- ordered CuGa0.5Al0.5O2 [P-3m1]: r2SCAN electron band mass 0.57 mₑ
- NiHf6Sb2 [P-62m]: PBE density of states within about 0.2 eV of the Fermi energy 0.566 states/eV per atom
- IrTiO3 [R3]: LDA net magnetization 0.0 μB per atom
- ZnNiMn2 [P4/mmm], +2% uniaxial strain along [100]: PET-OMat-S (machine-learned potential) mean atomic volume 13 A^3/atom